Simulation summary

formula	space group	system	theory	remark	result
hydroxyl-terminated hexagonal La2O3(0001) with a surface OH density of 10.0 nm⁻²	-	band of the O-H stretch of weakly hydrogen-bonded OH bonded to two La (one mode per cell) at the reacting site before the step O-H* + MoO2Cl2 → O-MoO2Cl* + HCl, cell area 1.2 nm²	r2SCAN+rVV10	one of several forms of this termination	mean length of the stretching bonds 0.962 Å; Cartesian force constant between the bond's two atoms (along the bond) 49.5 eV/Å²; hydrogen-bond length from H to O 2.55 Å
non-crystalline CaMgSi2O6	-	one H2 molecule, at one cell's bottleneck, in a ring of 2 Ca, 1 Mg, 4 Si and 7 O atoms, centred 1.47 Å from the nearest atom of the undisturbed glass, closest contact H to O 1.75 Å, at the transition state	r2SCAN+rVV10	a learned potential made the glass; bonds of the glass change	harmonic wavenumber of the guest with the glass held still (highest mode) 4180 cm-1; harmonic wavenumber of the guest with the glass held still (2nd highest mode) 1050 cm-1; harmonic wavenumber of the guest with the glass held still (3rd highest mode) 830 cm-1; harmonic wavenumber of the guest with the glass held still (4th highest mode) 660 cm-1; harmonic wavenumber of the guest with the glass held still (5th highest mode) 600 cm-1
2H-tungsten diselenide	-	H interstitial complexed with a Re atom occupying a W lattice site, 2H polytype, at the measured lattice, charge 0, C2v symmetry, atom: the defect's H, with 2 W as neighbours	r²SCAN	-	on-site force constant (stiffest axis, with all other atoms held) 7.39 eV/Å²; on-site force constant (middle axis, with all other atoms held) 6.23 eV/Å²; on-site force constant (softest axis, with all other atoms held) 2.79 eV/Å²; harmonic zero-point energy with H less that with D 65 meV
Hf_Mo + H adatom pair in a suspended 2H-MoTe2 monolayer	-	-	dielectric-dependent range-separated hybrid r2SCAN	a charge is only barely stable	most stable charge with Fermi level in mid gap -1 e; highest stable charge 1 e; lowest stable charge -1 e
Si adatom on bare RuO2(110)	-	-	rev-vdW-DF2	not checked against measurements	adsorption energy from the free atom (negative if bound) -5.598 eV
ScAl	Pm-3m	S migration by the interstitial mechanism, at the highest saddle for diffusion in three dimensions, S next to 3 Al and 2 Sc, host Al displaced off the lattice sites	r²SCAN	-	Bader charge of S -1.89 e; Bader volume of S 22.8 Å³
vapor-phase GeH2 insertion into a bond of Ga(CH3)3 producing Ga(GeH2CH3)(CH3)2	-	-	r2SCAN-D4//ωB97X-D3(BJ)	-	reaction enthalpy at 298 K -202.0 kJ/mol
dissociation of H from adsorbed BH2OC(CH3)(CHC(CH3)(O)), leaving BHOC(CH3)(CHC(CH3)(O))* with H* also adsorbed, at Mo(321)	-	-	harmonic transition-state theory on RPBE//rev-vdW-DF2	a lower, chelated state may have been missed	log10 of the forward rate constant in s⁻¹ (200 °C) 10.0; log10 of the forward rate constant in s⁻¹ (300 °C) 10.6; log10 of the forward rate constant in s⁻¹ (400 °C) 11.0
amorphous In-Ga-Zn oxide (In:Ga:Zn = 1:4:1)	-	O atom (bonded to 2 Ga and 1 Zn; 2.65 Å from the defect) at an O vacancy holding one H (charge -1; as H on metal; the missing O was bonded to 1 In, 2 Ga and 1 Zn; nearest metals Ga at 1.7 Å, Zn at 2.1 Å, In at 2.3 Å, Ga at 2.6 Å and Ga at 3.4 Å)	HSE06 on r2SCAN geometries	such values missed their lab check; a learned potential made the glass; metals trap two of the electrons, and in HSE06 such forms are almost never as stable as charge +1; includes a lasting rearrangement of the glass	quadrupole coupling C_Q of ¹⁷O 5.03 MHz
reaction Mo((CH3)3CN)2(N(CH3)2)2(g) + 2 SiH3CH3(g) → MoSi2(s) + 2 CH3C(CH2)CH3(g) + 2/3 CH2CCH2(g) + 2 CH3NCH2(g) + 20/3 H2(g) + N2(g)	-	-	r2SCAN+rVV10//rev-vdW-DF2	this method missed its lab check, putting depositions too far uphill	electronic reaction energy 5.48 eV; reaction free energy with each gas at 1 bar (200 °C) -1.58 eV; reaction free energy with each gas at 1 bar (300 °C) -2.80 eV; reaction free energy with each gas at 1 bar (400 °C) -4.03 eV
gaseous CFClI	-	name: chlorofluoroiodomethyl radical	binary-encounter-Bethe (BEB) theory on G0W0 levels//ωB97X-D3(BJ)	not checked against measurements	electron-impact ionization rate coefficient (Maxwellian electrons, kT = 2 eV) 3.6e-16 m³/s; electron-impact ionization rate coefficient (Maxwellian electrons, kT = 3 eV) 2.8e-15 m³/s; electron-impact ionization rate coefficient (Maxwellian electrons, kT = 5 eV) 1.7e-14 m³/s; electron-impact ionization rate coefficient (Maxwellian electrons, kT = 10 eV) 8.2e-14 m³/s
Mg3CdTe4	P-43m	Ru interstitial, ordered compound, μ_i set to the pure elements	HSE	a lower state may be missing; a hybrid suits this metal reservoir poorly; not checked against measurements	formation energy with Fermi level in mid gap 2.48 eV; most stable charge with Fermi level in mid gap 1 e; formation energy with Fermi level at valence band top (charge +2) 0.71 eV; formation energy with Fermi level at valence band top (charge +1) 1.10 eV; formation energy with Fermi level at valence band top (charge 0) 2.70 eV; formation energy with Fermi level at valence band top (charge -1) 5.27 eV
α-alumina	-	Be atom occupying an Al lattice site, charge 0, spin 1/2, about C1 symmetry, nucleus: Al with 6 O at 1.85 to 1.97 Å, 3.35 Å from the atom with the most spin	r2SCAN on HSE06 geometries	-	quadrupole coupling eQVzz/h of ²⁷Al 1.68 MHz; net spin on the atom (in its Voronoi cell) -0.001 electrons
the aqueous oxidation of the Si-Sb bond of SiH2(OH)-SbH2 (a cluster model of antimony-doped silicon) by H2O2 with HCl	-	3 further explicit waters, etchant at 1 mol/L, its parts already together, an alternative to the lowest path found, multistep oxidation	ωB97M-V/C-PCM//B3LYP-D4	this method missed its lab check; rough, as a constrained structure stands in for a saddle; probably too high, as this functional overestimates saddles with a long O-O bond	Gibbs energy barrier at 25 °C (largest rise from the reactants or any minimum reached first) 98.4 kJ/mol
a-In-Zn-O (cation ratio In:Zn = 5:1)	-	O atom (neighbours In at 2.03 Å (which has 5 O), In at 2.06 Å (5 O), In at 2.12 Å (5 O)), quenched, defect-free, sample ID 5, 1 eV broadening applied, energy calibrant: measured ZnO peak	LAK with a full core hole on r2SCAN geometries	not checked against measurements; a learned potential made the glass	peak cross-section of the O K-edge absorption (1st of 2 peaks) 1.04 Mb; peak cross-section of the O K-edge absorption (2nd of 2 peaks) 0.72 Mb
clean wurtzite ZnO(10-10)	-	N atom (in C2H6N; bonded to 2 C, and to 2 Zn of the surface) of the adsorbed product of the step Zr(NMe2)4 → Zr(NMe2)3* + NMe2*, adsorbed at a surface density of 0.75 × 10¹⁴ per cm²	PBEsol ΔSCF on r2SCAN+rVV10 geometries	its lab check passed, but had no case like this; the product may have lower forms	core-level N 1s binding energy (from the vacuum level of the adsorbate-free surface, calibrated to one measured line) 403.35 eV
substitutional indium (In_Si) near the interface in an amorphous SiO2-on-InGaZnO4 stack, both layers amorphous	-	distance to interface 1 = 0.2 Å, in a-SiO2, O coordination number 4	TASK	one site in one model; the same calculation in HSE06 missed its lab check	transition level above valence band of amorphous InGaZnO4 (0/-1) 0.20 eV
otherwise hydrogen-terminated Ge(001) 2x1 surface	-	reaction SnH3* + H* → SnH2* + H2(g) (elimination from an adsorbed fragment; the group's H leaves with the other site's H) at the two atoms of one dimer (Ge-SnH3 and Ge-H), 2.56 nm² surface cell	HSE06-D3(BJ)//r2SCAN+rVV10 with a CCSD(T) cluster correction	not checked against measurements	activation barrier 1.76 eV
silicon carbodiimide nitride	Aea2	Fe interstitial	r²SCAN	a lower state may be missing	unpaired electrons (charge +2) 4; unpaired electrons (charge +1) 3; unpaired electrons (charge 0) 2; unpaired electrons (charge -1) 3; unpaired electrons (charge -2) 2; unpaired electrons (charge -3) 1
excess Ni atom in non-crystalline La2O3	-	+2 charge state, Fermi level at the middle of the gap, averaged over supercells using the most stable site in each	PBEsol on r2SCAN geometries	not checked against measurements; a learned potential made the glass; the glass settled further in some cells; this method may prefer other sites	solution energy (against bulk Ni) 1.18 eV; solution energy (against a free Ni atom) -4.28 eV
gaseous Pt(OH)(dmap)	-	name: (1-dimethylamino-2-propoxo)(hydroxo)platinum	r2SCAN-D4//ωB97X-D3(BJ)	not checked against measurements	vertical ionization energy 7.32 eV; adiabatic ionization energy 6.93 eV; vertical electron affinity 0.34 eV; adiabatic electron affinity 0.95 eV
HZO	Pc	N atom occupying an O lattice site complexed with a La atom occupying a Zr lattice site, ordered alloy, lowest-energy configuration for each charge state	HSE	the supercell may bias an open shell's anisotropy; a charge isn't stable at this strain; not checked against measurements	change in formation energy at a hydrostatic volume change of -1.5% (charge +1, Fermi level at the valence band top) 357 meV; change in formation energy at -1% strain under uniaxial stress along [100] (charge +1, Fermi level at the valence band top) 135 meV
V_O defect in the interface region of a-Y2O3 on a-SiO2	-	distance to interface 1 = 5.3 Å, in a-Y2O3, Y coordination number 3	r²SCAN	one site in one model; the glass itself may hold the carrier; the same calculation in HSE06 missed its lab check	transition level above valence band of amorphous Y2O3 (+1/0) 3.41 eV
the reactant complex of the gas-phase abstraction ScCp2Cl + GeH3 → ScCp2 + GeH3Cl	-	doublet	PBE0-D3(BJ)//ωB97X-D3(BJ)	not checked against measurements	enthalpy at 298 K relative to the separated reactants -41.2 kJ/mol